Calculations on Mg6Pd10Cu [No. 162] with DFT-r2SCAN yield an Im ε_inter at ħω = 0.5 eV of 62, an Im ε_inter at ħω = 0.75 eV of 42, an Im ε_inter at ħω = 1 eV of 27, an Im ε_inter at ħω = 1.25 eV of 23, an Im ε_inter at ħω = 1.5 eV of 19 and an Im ε_inter at ħω = 2 eV of 14.
With DFT-r2SCAN, we obtain for K3Na2OsO6 [No. 12] a cohesive energy with SOC of 4.03 eV/atom.
With r²SCAN+rVV10, we obtain for orthorhombic CuGeO3 [No. 51] a C11 of 49.7 GPa, a C12 of 33.8 GPa, a C13 of 43.4 GPa, a C22 of 344 GPa, a C23 of 41.8 GPa and a C33 of 78.8 GPa.
With DFT-r2SCAN, we obtain for Ac(CN2)F [No. 63] an electron effective mass along [001] of 0.70 m_0, a me*[100] of 0.85 m_0 and an electron effective mass me* along the b direction of 1.0 m_0.
Calculations on Y2Ni2Te [No. 187] with DFT-r2SCAN yield a plasma frequency ωp of 2.94 eV, a square root of the mean-square Fermi velocity of 2.78 ×10⁵ m/s, a ρ0λ product of 19.9 ×10⁻¹⁶ Ω m², a ħω_p,min of 1.15 eV, a maximum plasma energy ħω_p of 3.50 eV and a ρλ along the most favorable axis of 14.2 ×10⁻¹⁶ Ω m².
Calculations on Ru2ZrGe [Fm-3m] with DFT-r2SCAN yield a VB1–VB2 splitting of 0.00 eV.
Calculations on La2(HPO3)3 [No. 62] with DFT-r2SCAN yield a ΔEf of -2.5 eV/atom.
With DFT-r2SCAN, we obtain for MoCr5Ir6 [No. 71] a magnetic moment per atom of 0.0 Bohr magnetons per atom.
Calculations on ScCrF5 [No. 14] with r²SCAN+U yield a me* (DOS) of 2.7 m_0, an effective conduction band density of states (300 K) of 1.1e+20 cm^-3, a ΔE to next CB (same spin) of 0.00 eV, a separation between Ec↑ and Ec↓ of 0.40 eV, a mh of 26 m_0 and a hole DOS effective mass of 11 m_0.
With r²SCAN shifted to the HSE06 gap, we obtain for Ag2Zr(PO4)2 [P-3] a direct absorption edge (α = 1 μm⁻¹) of 5.25 eV, a calculated onset energy in excess of the band gap Eg of 0.48 eV, a direct absorption edge (α = 10 μm⁻¹) of 5.60 eV, a direct contribution to the absorption coefficient at 589 nm of 0.00 per μm and a maximum theoretical PV efficiency for a 0.5-micrometer-thick absorber (direct absorption only) of 0.0 %.
With DFT-r2SCAN, we obtain for CsCl-type ScCd a bulk modulus K of 74 GPa.
Calculations on CsPu3F10 [C2/m] with r²SCAN+U yield a mean atoms-in-molecules (AIM) basin volume for Cs of 31.6 Å³, a mean atoms-in-molecules (AIM) basin volume for Pu of 17.7 Å³ and a mean atoms-in-molecules (AIM) basin volume for F of 14.2 Å³.
With DFT-r2SCAN, we obtain for CaNiBN [P4/nmm] a resistivity–mean free path product along the worst axis of 242 ×10⁻¹⁶ Ω m².
With DFT-r2SCAN, we obtain for Zr3NbAl2 [No. 164] a resistivity–mean free path product along the worst axis of 22.8 ×10⁻¹⁶ Ω m².
Calculations on C12H12O3 [No. 2] with r²SCAN+rVV10 yield a mean atoms-in-molecules (AIM) basin volume for C of 9.5 Å³, a mean atoms-in-molecules (AIM) basin volume for H of 6.1 Å³ and a mean atoms-in-molecules (AIM) basin volume for O of 15.3 Å³.
Calculations on Pt2AgGa2 [No. 127] with DFT-r2SCAN yield a platinum 5d density of states at the Fermi energy per eV per platinum atom of 0.18, a silver 4d density of states at the Fermi energy per eV per silver atom of 0.034, a gallium 4s density of states at the Fermi energy per eV per gallium atom of 0.030 and a gallium 4p density of states at the Fermi energy per eV per gallium atom of 0.21.